Computed values

formula, space group, system, method, remark, result
monoclinic HfO2, -, "W_{Hf}-S_{O} associate, charge 0, spin 1, on the O site with 3 Hf at a mean 2.08 Å, about C1 symmetry, nucleus: Hf with 6 O at 2.03 to 2.34 Å and 1 S at 2.39 Å, 4.4 Å from the atom with the most spin", PBEsol on HSE06 geometries, -, spin-up minus spin-down electron count in the atom's Voronoi cell 0.024 electrons
amorphous In-Zn oxide (In:Zn = 1:2), -, "Zn atom (bonded to 5 O; to 4 O without the defect; 3.16 Å from the defect) at interstitial H (charge -1; as a hydroxyl; nearest metals Zn at 2.5 Å, In at 2.8 Å, Zn at 2.9 Å, Zn at 3.1 Å and In at 3.1 Å)", LAK on r²SCAN geometries, "such values missed their lab check; a learned potential made the glass; it may ionize in a larger cell; metals trap two of the electrons, and in HSE06 such forms are almost never as stable as charge +1", nuclear quadrupole coupling constant C_Q of ⁶⁷Zn -30.0 MHz
clean AlN(10-10) slab, -, "C atom (in C2H6N; bonded to 3 H and N; C-N 1.43 Å) of reacted ZrCp(NMe2)3 (split into C9H17N2Zr (on Al and N) and C2H6N (on Al)), adsorbed at an areal density of 0.59/nm²", HSE06 ΔSCF on r²SCAN+rVV10 geometries, not checked against measurements; other products may be lower, C 1s core-level shift relative to C bonded to 3 H and N in gas-phase ZrCp(NMe2)3 -0.22 eV
"amorphous multicomponent oxide with In, Ga and Zn cations in a mole ratio of 4:1:1", -, "O atom (bonded to 3 In; 3.53 Å from the defect) at an O vacancy holding one H (charge -1; as H on metal; the missing O was bonded to 2 In, 1 Ga and 1 Zn; nearest metals In at 1.7 Å, Ga at 1.8 Å, Zn at 2.3 Å, In at 2.5 Å and Zn at 3.8 Å)", HSE06 on r²SCAN geometries, "such values missed their lab check; a learned potential made the glass; metals trap two of the electrons, and in HSE06 such forms are almost never as stable as charge +1", ¹⁷O NMR quadrupolar coupling parameter C_Q 4.32 MHz
tetragonal MoSi2, "I4/mmm, #139", "Ga impurity, chemical potentials bounded by the elemental phases or spontaneous vacancy formation, competing compounds not considered", optB86b-vdW on r²SCAN geometries, the same calculation in r2SCAN missed its lab check; may not be converged with the cell's size; this route is in doubt, "Mo-rich equilibrium activation enthalpy of diffusion via V_Si, with its most stable site as the zero of energy 2.26 eV; activation energy for Si-vacancy-mediated diffusion at equilibrium under Si-rich conditions, referenced to the most stable site 2.95 eV"
pristine bixbyite Y2O3(111) surface, -, "reaction Y* + 3 HCl(g) + en(g) → Y vacancy holding 3 H + YCl3(en)(g) (en = ethylenediamine) at a top Y atom (originally bonded to 5 O), 1.94 nm² surface cell", rev-vdW-DF2//r²SCAN+rVV10, not checked against measurements, energy change of the overall reaction per etched atom -2.38 eV
transition state for the gas-phase protolysis reaction Pt(CH2CHCH2)2 + HI → Pt(CH2CHCH2)I + CH3CHCH2, -, reaction step 2 of 2 on the singlet potential energy surface, ωB97X-D3(BJ), -, modulus of the imaginary frequency ω‡ 601 1/cm; Pt–H bond length (additional bond between the reactants) 1.56 angstrom; MBO(Pt–H) for the additional bond between reactants 1 and 2 0.70; overall charge on the first reactant's atoms by Hirshfeld (stockholder) partitioning 0.32 e
α-quartz SiO2, P3221, "P on Si's site next to interstitial O, net spin 1 μB at charge 0 and 0 μB at charge -1, in a metastable form at charge -1", HSE06, "such barriers missed their lab check, and real ones can be far lower", "classical barrier for electron capture at charge state 0 (configuration-coordinate diagram) 0.92 eV; ΔE_b for e⁻ capture (Marcus), initial charge state 0 0.88 eV; hole capture barrier E_b (classical, CCD, initial charge state q = -1) 1.13 eV; Marcus barrier for valence-band hole capture by the -1 charge state 0.69 eV"